Computed values

[r2SCAN+U] Rb2FeCl4 in I4/mmm: average volume per atom = 28.9 Å³ per atom
[r2SCAN+rVV10] manganese trihydroxide in P63: average volume per atom = 7.3 Å³ per atom
[r2SCAN+rVV10] Rb2AgVCl6 in C2/m: average volume per atom = 26.6 Å³ per atom
[r2SCAN+D4] H4POCl in Cm: average volume per atom = 13.2 Å³ per atom
[r2SCAN] FeCo2Ir2 in I4/mmm: average volume per atom = 12.8 Å³ per atom
[r2SCAN] Cs2BiGaF6 in C2/m: average volume per atom = 22.5 Å³ per atom
[r2SCAN+rVV10] ordered Cs2CdBr1.5Cl2.5 in Pm: average volume per atom = 36.5 Å³ per atom
[PBE] LiMn2CrO6 in R3: average volume per atom = 9.4 Å³ per atom